| Crystal | System | Method | Remark | net Ir atom uptake per ALD cycle at 300 °C [atoms/nm²] |
|---|---|---|---|---|
| (EtCp)Ir(CO)₂-based thermal Ir ALD on the Ir(111) substrate with N2O as counter-reactant | doses: 10 Pa for 2 s then 100 Pa for 10 s, with 5 s purges | a mean-field microkinetic model on r2SCAN+rVV10//rev-vdW-DF2 (worse than guessing on published processes) | this model missed its lab check; the precursor already loosens a ligand as it lands; the model has no sink for the precursor's carbon, so any that stays limits growth; self-limited growth, with solid C favoured; growth that counts as self-limited may still rise with the dose | 0.24 |